With rev-vdW-DF2, we obtain for Ir(211) with adsorbed CH$_2$CC(O)CHCCC a shortest C–Ir bond length between adsorbate and surface of 1.94 angstrom, a maximum C-C bond length within the adsorbate of 1.51 angstrom and a d(C–O) in the adsorbate of 1.22 angstrom.